First-principles data

At the r2SCAN on r2SCAN+rVV10 geometries level, a free-standing rhombohedral (R3) HfO₂(111) slab with 4 cation layers (bare slab, face polarity assigned from the unrelaxed cut, indices in the 5.1 × 5.1 × 5.1 Å basis) (remark: not checked against measurements) shows an E(parent bulk) − E(monoclinic P21/c bulk) of 203.7 meV per cation.